Calculated properties

Within DFT-r2SCAN, HfSnTe3 (space group R-3) is found to have an atomic volume of 34.0 Å3/atom.
Within r²SCAN+rVV10, Ti(CO3)2 (space group P63/mmc) is found to have a density ρ of 2.52 g/cm³, a formation energy with respect to competing phases of 206 meV atom⁻¹ and a cohesion energy of 6.00 eV atom⁻¹.
Co2CrVSi2 (120) (space group Pmn21) was studied in DFT-r2SCAN, where its surface formation energy equals 2.36 J m-2.
Ti3C (0001) (space group P63/mmc) was studied in DFT-r2SCAN, where its surface formation energy equals 1.87 J m-2.